Calculations on monoclinic La₅V₂O₁₂ (C2) with r2SCAN+U yield a formation energy of -3.42 eV per atom.